Calculated properties

Task: estimate the PBE+D3(BJ) result for HfTe2 [P-3m1].
Answer: formation energy from the elements -0.8 eV/atom

Task: estimate the r²SCAN result for Zn substituting for Al (site 2 of 2) in Cu15Al4 [P4/mmm] (12.5% Zn).
Answer: length of lattice vector a 3.634 Å, c-axis length 17.69 Å, average distance from the dopant site to its 12 nearest neighbors 2.572 Å and relative change in mean atomic volume -0.139 %

Q: What does PBEsol give for a neutral Se-site vacancy (V<sub>Se</sub>) (site 3 of 3) in Cd<sub>6</sub>Se<sub>5</sub>Te [R3] (24-atom cell, from the pure elements)?
A: The E<sub>f</sub> is 2.7 eV.

Task: estimate the LDA result for In4AlP3SbAs [Pm].
Answer: formation energy from the elements -0.2 eV/atom